Compound; Space group; Functional; Result
tetragonal F6 Li1 Mg1 Tl1; P4_2nm, tetragonal; HSE06; "computed least direct gap 5.59 eV; computed band gap with spin-orbit coupling 5.39 eV; computed least direct gap with spin-orbit coupling 5.57 eV"
orthorhombic Ca6 La1 Sr5; Immm, orthorhombic; r2SCAN; "electrons per atom (filled shells, La 5d) 3.1; band centre from the Fermi level (filled shells, La 5d) -0.64 eV; electrons per atom (filled shells, La 4f) 0.028"
tetragonal Co1 Mg3 Pt12; P4/mmm, tetragonal; r2SCAN; "nearest neighbours (Co–Pt) 2.73 Å; nearest neighbours (Pt–Pt) 2.73 Å; nearest neighbours (Mg–Pt) 2.76 Å"
hexagonal In1 Pd1 Zr1; P-62m, hexagonal; r2SCAN; "quadrupole coupling size (In) 104 MHz; highest NQR line (In) 16.4 MHz"
monoclinic Ba2 Cs3 Np1 Se6; C2/m, monoclinic; r2SCAN+rVV10; "electrons per atom (filled shells, Cs 5p) 6.0; band centre from the valence band top (filled shells, Cs 5p) -8.19 eV; electrons per atom (filled shells, Ba 5p) 6.0; band centre from the valence band top (filled shells, Ba 5p) -12.20 eV; electrons per atom (filled shells, Np 6d) 2.5; electrons per atom (filled shells, Np 5f) 3.9"
AgAuSn2Se4; Fmm2; HSE06; computed band gap with spin-orbit coupling 0.00 eV
cubic Hf3N4; I-43d; r2SCAN; mean electron effective mass 0.41 electron masses
hexagonal Bi3 Ti5 Zn1; P6_3/mcm, hexagonal; r2SCAN; "absorption of a small sphere in water (400 to 700 nm) 15 μm²/μm³; absorption of a small sphere in water (700 to 1350 nm) 5.3 μm²/μm³"
hexagonal In1 Rh1 Tm1; P-62m, hexagonal; r2SCAN; "mean Bader charge (Tm) 1.58 e; mean Bader charge (Rh) -1.52 e; mean Bader charge (In) -0.06 e"
orthorhombic In2 Pd1 Sc1; Cmcm, orthorhombic; r2SCAN; "interband ε2 (3 eV) 15; interband ε2 (5 eV) 7.5"
Ca10Si6F; I-42m; r2SCAN; "shear modulus 28.0 GPa; Young's modulus 70.0 GPa; Poisson ratio 0.25; density 2.29 g/cm³; hydrostatic bulk modulus 46.2 GPa; universal anisotropy index 0.88"
Cs3Tl3PbCl8; R-3m; r2SCAN+SOC; "valence spin splitting 0.00 meV; valence spin splitting coefficient α 0.00 eV Å; conduction spin splitting 0.00 meV; conduction spin splitting coefficient α 0.00 eV Å"